First-principles data

Within harmonic transition-state theory on optB88-vdW//rev-vdW-DF2, the reaction Ir(hfac)(CO)2* → Ir(CO)2* + hfac* on Ir(111) precovered with 1.2 hfac per nm² (1.61 nm² cell, hfac: hexafluoroacetylacetonate) (remark: the same calculation in rev-vdW-DF2 missed its lab check on clean surfaces' barriers; the barrier may be too high, as the path starts above the reactants' lowest state; DFT didn't follow the whole path; may be too fast, as any rise to the separated fragments isn't counted) is found to have a log10 of the rate constant of the forward reaction in s⁻¹ at 200 °C of -3.0, a log10 of the rate constant of the forward reaction in s⁻¹ at 300 °C of -0.4, a log10 of the rate constant of the forward reaction in s⁻¹ at 400 °C of 1.4 and a decadic logarithm of the reactive sticking coefficient at 300 °C in the absence of blocking by the layer of 0.0.

Within harmonic transition-state theory on r2SCAN+rVV10//rev-vdW-DF2, the reaction Ni(CH3C(CH2)CH3)Cl* → NiCl* + CH3C(CH2)CH3* on Al-terminated Ni2Al3(10-11) (remark: the same calculation in rev-vdW-DF2 missed its lab check on barriers) is found to have a log10 of the rate constant of the forward reaction in s⁻¹ at 200 °C of 5.0, a log10 of the rate constant of the forward reaction in s⁻¹ at 300 °C of 6.6, a log10 of the rate constant of the forward reaction in s⁻¹ at 400 °C of 7.7 and a log10 of the reverse reaction rate per site in s⁻¹ at unit coverages and 300 °C of 4.6.

Within harmonic transition-state theory on rev-vdW-DF2, Rh(acac)(CO)₂(ads) → Rh(CH₃C(O)CHC(CH₂)O)(CO)₂(ads) + H(ads) on Rh(211) at a preadsorbed CH₃ coverage of 5.6 nm⁻² (1.78 nm² cell, acac: acetylacetonate) (remark: this method missed its lab check on clean surfaces' barriers; may be too fast, as any rise to the separated fragments isn't counted) is found to have a log10 of the rate constant of the forward reaction in s⁻¹ at 200 °C of 8.0, a log10 of the rate constant of the forward reaction in s⁻¹ at 300 °C of 8.7, a log10 of the rate constant of the forward reaction in s⁻¹ at 400 °C of 9.3 and a decadic logarithm of the reactive sticking coefficient at 300 °C in the absence of blocking by the layer of 0.0.

the step CH₃OH* + Br* → CH₃O* + HBr* on Mo(321) with a preadsorbed Br coverage of 6.3 nm⁻² (A = 1.11 nm²) was studied in harmonic transition-state theory on optB88-vdW//rev-vdW-DF2 (remark: the same calculation in rev-vdW-DF2 missed its lab check on clean surfaces' barriers), where its log₁₀(k_1/s⁻¹), forward step, per site with θ = 1 for each adsorbed reactant, T = 200 °C equals 5.8, its log₁₀(k_1/s⁻¹), forward step, per site with θ = 1 for each adsorbed reactant, T = 300 °C equals 7.0, its log₁₀(k_1/s⁻¹), forward step, per site with θ = 1 for each adsorbed reactant, T = 400 °C equals 7.8 and its log10 of the reverse reaction rate per site in s⁻¹ at unit coverages and 300 °C equals 9.5.

*NH₂ + *O → *NH + *OH on the mixed Al/Ru-terminated RuAl(110) surface was studied in harmonic transition-state theory on optB88-vdW//rev-vdW-DF2 (remark: the same calculation in rev-vdW-DF2 missed its lab check on barriers), where its log₁₀(k_1/s⁻¹), forward step, per site with θ = 1 for each adsorbed reactant, T = 200 °C equals 3.5, its log₁₀(k_1/s⁻¹), forward step, per site with θ = 1 for each adsorbed reactant, T = 300 °C equals 5.2, its log₁₀(k_1/s⁻¹), forward step, per site with θ = 1 for each adsorbed reactant, T = 400 °C equals 6.4 and its log10 of the reverse reaction rate per site in s⁻¹ at unit coverages and 300 °C equals 4.5.

Co(CO)₃(NO)* → Co(CO)₃* + NO* on Co-precovered, Si-terminated CoSi₂(111) (5.4 Co/nm²) (A = 1.12 nm²) was studied in harmonic transition-state theory on r2SCAN+rVV10//rev-vdW-DF2 (remark: the same calculation in rev-vdW-DF2 missed its lab check on clean surfaces' barriers; may include the slab's own magnetism; an adsorbed state may be short-lived; it may split as it lands; may be too fast, as any rise to the separated fragments isn't counted), where its log10 of the rate constant of the forward reaction in s⁻¹ at 200 °C equals 6.3, its log10 of the rate constant of the forward reaction in s⁻¹ at 300 °C equals 7.6 and its log10 of the rate constant of the forward reaction in s⁻¹ at 400 °C equals 8.4.

Within harmonic transition-state theory on RPBE//rev-vdW-DF2, *CH₃CH(CH₃)OH → *CH₃CH(CH₂)OH + *H on PF₃*-precovered Ru(0001), 2.9 PF₃* nm⁻² (A = 1.02 nm²) (remark: may be too fast, as any rise to the separated fragments isn't counted) is found to have a log10 of the rate constant of the forward reaction in s⁻¹ at 200 °C of 2.9, a log10 of the rate constant of the forward reaction in s⁻¹ at 300 °C of 4.5 and a log10 of the rate constant of the forward reaction in s⁻¹ at 400 °C of 5.6.

the surface reaction H₂O_ads + Cl_ads → HCl_ads + OH_ads on Al-terminated NiAl(100) was studied in harmonic transition-state theory on RPBE//rev-vdW-DF2 (remark: freeing the products takes more than this barrier; a lower minimum lies just before the saddle; no saddle, and the path may rise further; a reactant or product has no intact minimum), where its log₁₀(k_1/s⁻¹), forward step, per site with θ = 1 for each adsorbed reactant, T = 200 °C equals 6.1, its log₁₀(k_1/s⁻¹), forward step, per site with θ = 1 for each adsorbed reactant, T = 300 °C equals 7.3 and its log₁₀(k_1/s⁻¹), forward step, per site with θ = 1 for each adsorbed reactant, T = 400 °C equals 8.1.

Within harmonic transition-state theory on RPBE//rev-vdW-DF2, the reaction Mo((CH3)3CN)2(N(CH3)2)2* → Mo((CH3)3CN)2(CH3NCH2)(N(CH3)2)* + H* on Mo/Si-terminated tetragonal MoSi2(110) (remark: the reactant is unbound in this method, so this means little) is found to have a log10 of the rate constant of the forward reaction in s⁻¹ at 200 °C of 9.9, a log10 of the rate constant of the forward reaction in s⁻¹ at 300 °C of 10.5 and a log10 of the rate constant of the forward reaction in s⁻¹ at 400 °C of 10.9.

SiI₃CH₂CHCH₂(ads) → SiI₂CH₂CHCH₂(ads) + I(ads) on NiSi(010) (Ni/Si termination, b < a < c) was studied in harmonic transition-state theory on optB88-vdW//rev-vdW-DF2 (remark: the same calculation in rev-vdW-DF2 missed its lab check on barriers), where its log10 of the rate constant of the forward reaction in s⁻¹ at 200 °C equals 10.7, its log10 of the rate constant of the forward reaction in s⁻¹ at 300 °C equals 11.1, its log10 of the rate constant of the forward reaction in s⁻¹ at 400 °C equals 11.4, its log10 of the reverse reaction rate per site in s⁻¹ at unit coverages and 300 °C equals -2.8 and its log10 of the reactive sticking probability at 300 °C equals 0.0.

Within harmonic transition-state theory on rev-vdW-DF2, the loss of one H atom from adsorbed Hf(NH₃)F₂ to the Hf/N-terminated HfN(100) surface, leaving Hf(NH₂)F₂* and H* (remark: this method missed its lab check on barriers; the barrier may be too low, as DFT didn't follow the whole path) is found to have a log10 of the rate constant of the forward reaction in s⁻¹ at 200 °C of 7.4, a log10 of the rate constant of the forward reaction in s⁻¹ at 300 °C of 8.2, a log10 of the rate constant of the forward reaction in s⁻¹ at 400 °C of 8.7 and a log10 of the reverse reaction rate per site in s⁻¹ at unit coverages and 300 °C of -0.7.

the ALD surface step Ti(CH₃CH(CH₂)O)* → Ti* + CH₃CH(CH₂)O* on the Si/Ti-terminated Ti₅Si₃(0001) slab was studied in harmonic transition-state theory on rev-vdW-DF2 (remark: this method missed its lab check on barriers; the barrier may be too low, as DFT didn't follow the whole path), where its log10 of the rate constant of the forward reaction in s⁻¹ at 200 °C equals -1.5, its log10 of the rate constant of the forward reaction in s⁻¹ at 300 °C equals 1.0 and its log10 of the rate constant of the forward reaction in s⁻¹ at 400 °C equals 2.7.